{"formula": "CrScS3", "sg": "R-3, no. 148", "case": "neutral antisite Sc on the Cr sublattice (Sc_Cr), cell size N_atoms = 30", "xc": "PBEsol+SOC", "net spin magnetic moment per cell [μB]": 15, "maximum local spin moment [μB]": 2.821, "magnitude of the largest atomic orbital magnetic moment [μB]": 0.024}
{"formula": "Sn2Hf2S5Se3", "sg": "Pm, no. 6", "case": "Sb replacing S (Sb_S) (site 2 of 5), 1 of 10 replaced", "xc": "HLE16", "remark": "doubtful: the moment doesn't fit the electron count, so bands are partly filled on this k-mesh", "net spin magnetic moment per cell [μB]": 0.553, "maximum local spin moment [μB]": 0.182}
{"formula": "Pb3SnO6", "sg": "R-3", "case": "In substituting for Pb (site 1 of 2), 8.33% In", "xc": "r²SCAN+rVV10", "remark": "doubtful: the moment doesn't fit the electron count, so bands are partly filled on this k-mesh", "net spin magnetic moment per cell [μB]": 0.880, "maximum local spin moment [μB]": 0.042}
{"formula": "aluminum chloride (AlCl3)", "case": "Sn replacing Al (Sn_Al) in a sheet, 1 of 8 replaced", "xc": "mBEEF", "net spin magnetic moment per cell [μB]": 1, "maximum local spin moment [μB]": 0.403}
{"formula": "zinc telluride (ZnTe)", "sg": "P6422, no. 181", "case": "Ta replacing Zn (Ta_Zn), 1 of 12 replaced", "xc": "DFT (PBEsol)", "remark": "doubtful: the cell isn't fully relaxed", "net spin magnetic moment per cell [μB]": 1, "maximum local spin moment [μB]": 0.613}
{"formula": "laitakarite (Bi4Se3)", "sg": "R-3m, no. 166", "case": "Fe replacing Bi (Fe_Bi) (3-fold site), 25% Fe doping", "xc": "r²SCAN+rVV10", "remark": "doubtful: the moment doesn't fit the electron count, so bands are partly filled on this k-mesh", "net spin magnetic moment per cell [μB]": 3.15, "maximum local spin moment [μB]": 3.233}
{"formula": "ordered In0.75Ga0.25As", "sg": "Pm, no. 6", "case": "neutral native As interstitial (As_i), cell size N_atoms = 32", "xc": "r²SCAN+D3(BJ)-ATM", "net spin magnetic moment per cell [μB]": 1, "maximum local spin moment [μB]": 0.274}
{"formula": "K2PtCl6-type rubidium hafnium chloride", "case": "neutral H in an interstitial position (H_i), cell size N_atoms = 36", "xc": "DFT (PBEsol)", "net spin magnetic moment per cell [μB]": 1, "maximum local spin moment [μB]": 0.211}
{"formula": "Al2BAs3", "sg": "I-4m2, no. 119", "case": "Si replacing B (Si_B), 1 of 5 replaced", "xc": "DFT-LDA", "remark": "doubtful", "net spin magnetic moment per cell [μB]": 0.196, "maximum local spin moment [μB]": 0.021}
{"formula": "MnVRb2F6", "sg": "Fm-3m, no. 225", "case": "Zr replacing vanadium (Zr_V), 1 of 4 replaced", "xc": "r2SCAN meta-GGA", "net spin magnetic moment per cell [μB]": 9.006, "maximum local spin moment [μB]": 4.593}
{"formula": "tetragonal SrTiO3", "sg": "I4/mcm", "case": "Ru substituting for Ti, 1 in 8", "xc": "r2SCAN meta-GGA", "net spin magnetic moment per cell [μB]": 2, "maximum local spin moment [μB]": 1.253}
{"formula": "rocksaline MoMgN2", "case": "Mn replacing Mg (Mn_Mg), 5.56% Mn doping", "xc": "DFT (PBEsol)", "net spin magnetic moment per cell [μB]": 5, "maximum local spin moment [μB]": 3.886}
{"formula": "rutile titanium dioxide", "sg": "P42/mnm, no. 136", "case": "Br replacing O (Br_O), 12.5% Br doping", "xc": "DFT (PBEsol)", "remark": "doubtful", "net spin magnetic moment per cell [μB]": 0.175, "maximum local spin moment [μB]": 0.054}
{"formula": "ordered WS0.5Te1.5", "sg": "P-3m1, no. 164", "case": "Nb replacing W (Nb_W) (next to 6 Te), 25% Nb doping", "xc": "r2SCAN meta-GGA", "net spin magnetic moment per cell [μB]": 0.961, "maximum local spin moment [μB]": 0.507}
{"formula": "Zn2MgSSe2", "sg": "Imm2, no. 44", "case": "As replacing Se (As_Se) (next to 4 Zn), 1 of 10 replaced", "xc": "SCAN+rVV10", "net spin magnetic moment per cell [μB]": 1, "maximum local spin moment [μB]": 0.237}
{"formula": "Al6In2AsSb7", "sg": "P3m1, no. 156", "case": "S replacing Sb (S_Sb) (site 6 of 7), 1 of 28 replaced", "xc": "r²SCAN+rVV10", "remark": "doubtful: the moment doesn't fit the electron count, so bands are partly filled on this k-mesh", "net spin magnetic moment per cell [μB]": 0.556, "maximum local spin moment [μB]": 0.037}
{"formula": "silver arsenate (Ag3AsO4)", "sg": "P-1, no. 2", "case": "N replacing O (N_O) (2-fold site), 1 of 16 replaced", "xc": "DFT (PBEsol)", "remark": "doubtful: the moment doesn't fit the electron count, so bands are partly filled on this k-mesh", "net spin magnetic moment per cell [μB]": 0.859, "maximum local spin moment [μB]": 0.157}
{"formula": "SrGa4O7", "sg": "Pmn21", "case": "neutral Ga vacancy (site 1 of 2), 48-atom cell", "xc": "r2SCAN meta-GGA", "net spin magnetic moment per cell [μB]": 1, "maximum local spin moment [μB]": 0.732}
{"formula": "pyrite-type magnesium peroxide", "case": "Mn replacing Mg (Mn_Mg), 1 of 16 replaced", "xc": "PBEsol+SOC", "net spin magnetic moment per cell [μB]": 4.999, "maximum local spin moment [μB]": 4.395, "magnitude of the largest atomic orbital magnetic moment [μB]": 0.000}
{"formula": "In3Pd2", "sg": "P-3m1, no. 164", "case": "Mn replacing Pd (Mn_Pd), 1 of 12 replaced", "xc": "DFT (PBEsol)", "net spin magnetic moment per cell [μB]": 3.114, "maximum local spin moment [μB]": 3.207}
{"formula": "kesterite copper zinc germanium sulfide", "sg": "I-4, no. 82", "case": "Se replacing Cu (Se_Cu) (site 2 of 2), 1 of 8 replaced", "xc": "vdW-DF2", "net spin magnetic moment per cell [μB]": 0.991, "maximum local spin moment [μB]": 0.270}
{"formula": "HfCoF6", "sg": "Fm-3m, no. 225", "case": "Fe replacing Co (Fe_Co), 1 of 4 replaced", "xc": "r2SCAN meta-GGA", "net spin magnetic moment per cell [μB]": 13, "maximum local spin moment [μB]": 3.857}
{"formula": "wurtzite zinc sulfide", "sg": "P63mc, no. 186", "case": "neutral Cu in an interstitial position (Cu_i), cell size N_atoms = 36", "xc": "r2SCAN meta-GGA", "remark": "doubtful: the moment doesn't fit the electron count, so bands are partly filled on this k-mesh", "net spin magnetic moment per cell [μB]": 0.750, "maximum local spin moment [μB]": 0.141}
{"formula": "Li3SbNi2O6", "sg": "C2/m, no. 12", "case": "neutral native Li interstitial (Li_i), cell size N_atoms = 36", "xc": "DFT (PBEsol)", "net spin magnetic moment per cell [μB]": 11, "maximum local spin moment [μB]": 1.500}